DFT results

| formula | symmetry | functional | remark | energy of mixing from Y2NiSi2 and Y2NiGe2 in the C2/m structure [meV/atom] |
|---|---|---|---|---|
| monoclinic Y4Ni2SiGe3 | Cm, no. 8 | rVV10 | doubtful: it includes the strain energy of another functional's geometry | 7.215 |
| Y4Ni2Si3Ge | Cm | WC | doubtful: it includes the strain energy of another functional's geometry | 7.204 |